DFT results

## α-cristobalite SiO2(101) slab bearing 4.9 single silanols (≡Si-OH) per square nanometer of surface, band of the O-H stretch of hydrogen-bonded OH bonded to Ru and Si (one mode per cell) at the reacting site after the step O-Ru(C5H5)(CO)2* + H2O → O-Ru(OH)(CO)2* + CpH (earlier: RuCpEt(CO)2 binds at O-H and loses Et as C2H6), 1.6 nm² per periodic cell
rev-vdW-DF2 results
remark: such values missed their lab check in r2SCAN+rVV10; the product may have lower forms
ω_harm: 3460 cm-1